First-principles data

[HSE06 on r2SCAN+rVV10 geometries] layered hexagonal phase of AlN containing magnesium at 16.7% and silicon at 16.7% of the cation sites, constrained to stay flat, clamped to the wurtzite phase's (0001) plane at +3% biaxial strain, one quasi-random Al32Mg8Si8N48 cell (remark: not checked against measurements): energy difference from the wurtzite film, E − E_film(wurtzite) = 236.7 meV per formula unit